Calculated properties

Within r2SCAN meta-GGA, the lanthanum titanium platinum silicide La₂TiPt₃Si₄ (space group No. 115) is found to have a size of the Ti NMR quadrupolar coupling CQ of 1.42 MHz and a highest Ti NQR frequency of 0.304 MHz.
Within r²SCAN+U, the copper beryllium fluoride CuBe₂F₆ (space group No. 15) is found to have a size of the Be NMR quadrupolar coupling CQ of 0.205 MHz and a highest Be NQR frequency of 0.103 MHz.
SrNiCu₃ intermetallic (space group No. 63) was studied in r2SCAN meta-GGA, where its size of the Ni NMR quadrupolar coupling CQ equals 3.41 MHz and its highest Ni NQR frequency equals 1.74 MHz.
Within r2SCAN meta-GGA, La₂MgFe₂ intermetallic (space group No. 65) is found to have a size of the Mg NMR quadrupolar coupling CQ of 7.65 MHz, a highest Mg NQR frequency of 2.29 MHz, a main component Vzz of the EFG tensor at Fe of 7.84 ×10²¹ V/m² and an EFG asymmetry parameter η at the Fe site of 0.47.
C₁₆H₁₆ClNO₃S (space group No. 4) was studied in r²SCAN+rVV10, where its size of the S NMR quadrupolar coupling CQ equals 31.2 MHz, its highest S NQR frequency equals 17.3 MHz, its main component Vzz of the EFG tensor at Cl equals 34.8 ×10²¹ V/m², its EFG asymmetry parameter η at the Cl site equals 0.12, its size of the Cl NMR quadrupolar coupling CQ equals 68.8 MHz and its highest Cl NQR frequency equals 34.5 MHz.
Within r2SCAN meta-GGA, CsBi(SeO4)2 (space group R-3) is found to have a size of the Bi NMR quadrupolar coupling CQ of 28.7 MHz, a highest Bi NQR frequency of 4.78 MHz, a main component Vzz of the EFG tensor at Se of -6.32 ×10²¹ V/m² and an EFG asymmetry parameter η at the Se site of 0.00.
Within r2SCAN meta-GGA, VB (space group I41/amd) is found to have a size of the B NMR quadrupolar coupling CQ of 0.131 MHz and a highest B NQR frequency of 0.066 MHz.
Within r2SCAN meta-GGA, ordered Au₇Sb₀.₅As₀.₅ (space group No. 38) is found to have a size of the As NMR quadrupolar coupling CQ of 43.4 MHz and a highest As NQR frequency of 22.0 MHz.
Within r²SCAN+U, the zinc indium chromium oxide ZnIn₂CrO₆ (space group No. 1) is found to have a size of the Cr NMR quadrupolar coupling CQ of 26.9 MHz and a highest Cr NQR frequency of 14.0 MHz.
the cobalt scandium fluoride CoScF₅ (space group No. 15) was studied in r²SCAN+U, where its size of the Sc NMR quadrupolar coupling CQ equals 21.9 MHz and its highest Sc NQR frequency equals 4.64 MHz.
Within r2SCAN meta-GGA, the niobium cobalt zinc boride Nb₂Co₅ZnB₂ (space group No. 127) is found to have a size of the Zn NMR quadrupolar coupling CQ of 6.43 MHz, a highest Zn NQR frequency of 1.93 MHz, a main component Vzz of the EFG tensor at B of -0.05 ×10²¹ V/m², an EFG asymmetry parameter η at the B site of 0.87, a size of the B NMR quadrupolar coupling CQ of 0.047 MHz and a highest B NQR frequency of 0.026 MHz.
Within r²SCAN+U+rVV10, MnInBr3 (space group Pnma) is found to have a size of the In NMR quadrupolar coupling CQ of 43.9 MHz and a highest In NQR frequency of 7.26 MHz.